Task: estimate the PBEsol result for BeCdSSe (P3m1, no. 156).
Answer: lattice parameter a 3.798 Å, c 6.579 Å, ρ<sub>calc</sub> 4.696 g cm⁻³, average nearest-neighbor distance ⟨d<sub>NN</sub>⟩ 2.284 Å, shortest bond length from Be to its first coordination sphere 2.193 Å and maximum distance from Be to its first-shell neighbors 2.269 Å